When gaseous Se(NHMe)(NEtMe)⁻ (doublet, in loosely held pieces, anion of: (ethylmethylamido)(methylamido)selenium) is calculated with ωB97X-D3(BJ) (remark: the ion is at best metastable), the charge on the Se atom from Hirshfeld population analysis (HPA) is -0.45 e and the Hirshfeld spin population on the Se atom is 0.00.